Computed values

Formula & Space group & Case & Theory & Defect formation enthalpy ΔH$_{f}$ [eV] \\
\hline
ZrTiS4 & P-3m1 & neutral S interstitial, under +1% of biaxial strain in the (0001) plane, 24-atom cell, from the pure elements & PBE+D3(BJ) & 0.92 \\